Q: What does LDA give for Bi on the Ge site in CdGeO₃ perovskite in Pnma, no. 62 (1 of 8 replaced) (remark: doubtful: the moment doesn't fit the electron count, so bands are partly filled on this k-mesh)?
A: The cell spin magnetic moment is 0.773 μ_B and the maximum local spin moment is 0.140 μ_B.

Task: estimate the LDA result for Au on the B site (site 1 of 2) in BN in P6̄m2, no. 187 (12.5% Au-doped) (remark: doubtful).
Answer: cell spin magnetic moment 0.389 μ_B and maximum local spin moment 0.094 μ_B